Calculated properties

Compound & Symmetry & Case & Theory & Mean outward NN displacement Δr around the defect [angstrom] & Largest atomic shift in the host crystal [angstrom] \\
\hline
In3Al2P5 & Cm & neutral Al-on-In antisite (site 2 of 3), 30-atom cell & r2SCAN meta-GGA & -0.146 & 0.151 \\
Au2Zn2In & P4/mbm, no. 127 & neutral gold on the indium site, 30-atom simulation cell & r2SCAN meta-GGA & -0.077 & 0.114 \\
AuAg12Sn3 & Amm2 & neutral Ag vacancy (site 2 of 7), 32-atom cell & r2SCAN meta-GGA & -0.040 & 0.074 \\
Na3Ba3AsSb2 & P-62m & neutral Sb vacancy, 27-atom cell & r2SCAN meta-GGA & 0.054 & 0.069 \\
In8N3As5 & I-4m2, no. 119 & neutral nitrogen vacancy (site 1 of 2), 32-atom simulation cell & r2SCAN meta-GGA & 0.086 & 0.167 \\
Ca3Cu2Ni2As4 & P-3m1, no. 164 & neutral copper vacancy, 33-atom simulation cell & r2SCAN meta-GGA & -0.033 & 0.109 \\
Ta4Nb4CN3 & P3m1 & neutral N vacancy (site 2 of 3), 48-atom cell & r2SCAN meta-GGA & 0.006 & 0.027 \\
Pb4Cd3SnSe8 & Pm, no. 6 & neutral tin on the lead site (site 1 of 4), 32-atom simulation cell & HSE06 hybrid DFT & -0.016 & 0.158 \\
ScCu2Al3 & P6/mmm & neutral Sc-on-Cu antisite, 36-atom cell & r2SCAN meta-GGA & 0.132 & 0.148 \\
HfTa5C6 & P-3m1, no. 164 & neutral tantalum on the hafnium site, 48-atom simulation cell & r2SCAN meta-GGA & -0.036 & 0.037 \\
Mg2Pd3Sb & P-3m1 & neutral Pd-on-Mg antisite (site 1 of 3), 36-atom cell & r2SCAN meta-GGA & 0.105 & 0.142 \\
CsRbCdHgSb2 & P3m1 & neutral Cd vacancy, 24-atom cell & r2SCAN meta-GGA & -0.009 & 0.105 \\